trigonal FeTi$_{3}$S$_{6}$ (P$\bar{3}$1c, trigonal), neutral missing Ti atom (v$_{Ti}$) (site 2 of 2), 40-atom supercell
functional: r2SCAN meta-GGA
mean outward NN displacement Δr around the defect: 0.030 Å
maximum host-atom displacement Δr$_{max}$: 0.276 Å

monoclinic ZnBaP (C2/m, monoclinic)
functional: PET-MAD-S 1.6 (machine-learned potential)
ΔH$_{f}$: -0.88 eV/atom

TaGe (P213), (001) surface, 5.1 Å film
functional: HSE06 hybrid DFT
D(E) averaged from about 0.2 eV below to about 0.2 eV above E$_{F}$: 0.416 states/eV per atom

trigonal IrLaSbO$_{6}$ (P312, trigonal), (11$\bar{2}$0) surface plane, film 10.6 angstroms in thickness
functional: r2SCAN meta-GGA
largest single-site spin moment (m$_{max}$): 0.657 μ_B